Computed values

(OH + H)/Ge(100)-(2×1) (one pair per dimer, all OH on one side of the row), surface Ge atom (bonded to O and Ge, and to 2 O of the adsorbate; 1.2 Å below the adsorbate-free surface's top heavy atom) beside reacted O3 (split into O (on Ge) and O2 (on Ge)), coverage = 0.78/nm2 / r²SCAN on r²SCAN+rVV10 geometries (remark: other products may be lower) / initial-state Bader charge of Ge (no core hole): 1.75 e / Bader charge on Ge in the core-hole state, including the charge of the hole: 1.85 e